Calculated properties

r2SCAN+rVV10 gives the band of the N-C stretch of CH2 bonded to C and N (mixed with the N-C stretch of CH3 bonded to N; one mode per cell) at the reacting site after the step (O)2Hf(NEtMe)2* + H2O → (O)2Hf(NEtMe)(OH)* + HNEtMe (earlier: Hf(NEtMe)4 binds at O-H and loses NEtMe as HNEtMe, then the grafted group loses NEtMe as HNEtMe to another O-H) on amorphous SiO$_{2}$ surface with 4.1 OH groups per nm² (1.5 nm² surface cell) (remark: not checked against measurements; one small patch, and a learned potential made the glass; the product may have lower forms) an infrared intensity (per cell, field normal to the surface) of 0.7 km/mol.
PBEsol predicts that the band of the antisymmetric deformation of CH3 bonded to C (mixed with the scissor of CH2 bonded to C and N; 15 modes per cell) at the reacting site after the step Si-H* + Hf(NEt2)4 → Si-Hf(NEt2)3* + HNEt2 on Si(100)-(2×1), with one H on each dimer atom (1.2 nm² cell) (remark: not checked against measurements; the product may have lower forms) has an infrared intensity (per cell, field normal to the surface) of 24 km/mol.